Computed values

Within DFT-PBEsol, V_Mo on the Si-terminated C11b MoSi2(001) surface (without reconstruction, thermodynamically most stable termination) (remark: the same calculation in r2SCAN missed its lab check on pure metals' adatoms; a lower path may exist; this ideal face wouldn't be stable in equilibrium; may not be converged with the cell's size) is found to have an Arrhenius activation energy for diffusion (formation + migration), stoichiometric material at 300 °C of 3.30 eV. Within DFT-PBEsol, V_W on the Si-terminated C11b WSi2(112) surface (topmost atoms moved to the most favorable positions found, as-cut periodicity retained) (remark: the same calculation in r2SCAN missed its lab check on pure metals' adatoms; its lowest form is Si vacancy plus W vacancy plus Si adatom; a lower path may exist; may depend on the cell's size; this form of the face wouldn't be stable in equilibrium; may not be converged with the cell's size) is found to have an effective diffusion barrier along [11-1], formation energy plus migration barrier, stoichiometric crystal at 300 °C of 5.81 eV and an activation energy for diffusion perpendicular to [11-1] (formation + migration), stoichiometric crystal at 300 °C of 5.72 eV.